binary-encounter-Bethe (BEB) theory on G0W0 levels//ωB97X-D3(BJ) predicts that gaseous ZrOBr2 (name: dibromooxozirconium) (remark: not checked against measurements) has a k_iz (Maxwellian, T_e = 2 eV) of 3.8e-16 m³/s, a k_iz (Maxwellian, T_e = 3 eV) of 3.4e-15 m³/s, a k_iz (Maxwellian, T_e = 5 eV) of 2.2e-14 m³/s and a k_iz (Maxwellian, T_e = 10 eV) of 1.1e-13 m³/s.
HSE06 predicts that C on O's site next to interstitial Na in α-quartz SiO2 (space group P3221) (in its lowest form at each charge) (remark: not checked against measurements) has a lowest diagonal component of the elastic dipole tensor in its principal axes, for charge state -1 and a Fermi level at the valence band edge (positive if it swells the crystal) of -0.1 eV, a P_2 (principal elastic dipole components ordered P_1 ≤ P_2 ≤ P_3, positive = expansive), q = -1, E_F = E_VBM of 5.5 eV and a largest principal value of the elastic dipole tensor in charge state -1 with the Fermi level at the VBM (positive for lattice expansion) of 8.8 eV.